## Cd7S3Se2Te2 [Imm2], Sb substituting for Te, 1 in 4
GGA-PBEsol results
remark: doubtful
cell spin magnetic moment: 0.093 μB
maximum site-projected spin moment: 0.022 μB

## LaRhGa [P4/nmm], neutral H interstitial, 24-atom cell
GGA-PBEsol results
near-Fermi-level density of states (DOS, window half-width ≈ 0.4 eV): 0.657 states/eV per atom

## ScAgTe2 [R3m], (11-20) surface, 4.2 Å film
HISS+SOC results
computed electronic band gap: 2.6 eV

## α-MgCl₂, freestanding sheet, 1 layer
PET-OMat-S+D3(BJ) (machine-learned potential) results
cleavage energy E_cl: 0.2 J/m^2

## O8 Pd5 [F4̄3m]
MACE-MPA-0 (machine-learned potential) results
VRH Poisson's ratio: 0.418
longitudinal sound speed in the polycrystalline material: 4.620 km/s
speed of sound (shear waves, polycrystal): 1.732 km/s
Θ_D (elastic): 246.2 K

## Ba1 Ir4 La8 [C2/m]
r²SCAN results
remark: doubtful: it includes the strain energy of another functional's geometry
E_form: -0.6 eV/atom

## Ti4TaNbP2 [Amm2]
MACE-MPA-0 (machine-learned potential) results
speed of sound (shear waves, polycrystal): 3.171 km/s
Θ_D (elastic): 424.9 K

## F1 Se1 Tl3(010) [P2₁/m], 4.2 Å film
HSE results
computed E_g (direct): 2.619 eV

## Bi1 Cu1 Sr1(112̄0) [P6̄m2], 18.2 Å film
LDA results
computed electronic band gap: 0.0 eV

## As2 Ba2 Ca2 O1 [I4/mmm], neutral calcium antisite on the barium site, 35-atom cell
r²SCAN+D4 results
computed max. energy gap near E_F: 0.940 eV
computed energy gap between occupied and unoccupied states: 0.940 eV

## Ca7 Ge1 N2 Sn2 [Cmmm], neutral tin antisite on the calcium site (site 1 of 4), 24-atom cell
optB86b-vdW results
near-Fermi-level density of states (DOS, window half-width ≈ 0.4 eV): 0.232 states/eV per atom

## Au2 Y3 Zn3(110) [Cmcm], 8.1 Å film
HSE results
remark: doubtful: it includes the strain energy of another functional's geometry
surface formation energy: 1.3 J/m^2

## C1 N1 Zr3 [Imm2]
PET-OMat-S (machine-learned potential) results
average volume per atom: 15 Å^3/atom

## Hg1 Se1(110) [Pmn2₁], 7.8 Å film
GGA-PBEsol results
conduction band minimum below the vacuum level: 4.6 eV

## B1 N1 Zr2(001) [Cmcm], 8.0 Å film
BEEF-vdW results
remark: doubtful: it includes the strain energy of another functional's geometry
surface formation energy: 2.6 J/m^2

## Ag1 Au1 Hf1, (110)-oriented film, about 8 Å thick, with Cu for the outermost Ag
HISS results
near-Fermi-level density of states (DOS, window half-width ≈ 0.2 eV): 0.376 states/eV per atom

## SrTaIr [P4/nmm]
PET-MAD-S 1.6 (machine-learned potential) results
E_form: -0.4 eV/atom

## Ag1 Ca1 Sb1(010) [Pnma], 4.6 Å film
r²SCAN results
ionization potential (IP): 4.0 eV

## Bi1 Ca2 O1 Sb1 Sr2(100) [I4mm], 9.5 Å film
HISS+SOC results
ionization potential (IP): 2.8 eV

## Hf3 Se10 Ti2 [C2/m]
LDA results
near-Fermi-level density of states (DOS, window half-width ≈ 0.4 eV): 0.264 states/eV per atom

## Ru1 Sn4 [Ccce]
HSE results
near-Fermi-level density of states (DOS, window half-width ≈ 0.2 eV): 0.445 states/eV per atom

## La2 Pt1 Se1(112̄0) [R3̄m], 12.4 Å film
r²SCAN results
near-Fermi-level density of states (DOS, window half-width ≈ 0.2 eV): 0.556 states/eV per atom

## MoCo2 [P63/mmc], (10-10) surface, 8.0 Å film
EAM (force field) results
surface formation energy: 2.2 J/m^2

## MnFe3Co3Pt [P4mm], neutral Fe-on-Pt antisite, 32-atom cell, from the pure elements
r²SCAN results
remark: not the ground state; doubtful: it includes the strain energy of another functional's geometry
E_f: 1.2 eV